When the Hg2SeTe(11-20) surface in #156 (thickness t = 6.6 Å) is calculated with LDA, the surface energy per unit area is 0.23 J m-2.
When a sheet of VSeTe in P-3m1 (1 layer) is calculated with LDA, the magnetic moment per atom is 0.31 μ_B/atom.
We ran rev-vdW-DF2 on a 2D sheet of GeBiSbTe4 in #11 (2 ML) and found that its electron affinity χ is 4.38 eV.
When the Mn2CoNi(110) surface in #123 (thickness t = 8.1 Å) is calculated with PBEsol, the surface energy per unit area is 2.45 J m-2.
When the W2MoSi6(100) surface in #12 (thickness t = 15.7 Å) is calculated with PBEsol, the surface energy per unit area is 2.75 J m-2.
When FePtNi6 in #123 is calculated with LDA (remark: doubtful: it includes the strain energy of another functional's geometry), the formation enthalpy is -0.05 eV per atom.
When a 2D sheet of BaSr3F4I4 is calculated with PBE+D3(BJ) (remark: doubtful), the ionization potential (IP) is 6.79 eV.
We ran PBE on the hexagonal CdSe(11-20) surface (thickness t = 8.6 Å) and found that its ionization potential (IP) is 5.82 eV. Experimentally, CdSe (wurtzite, P63mc) has an ionisation energy of 6.62 eV (photothreshold).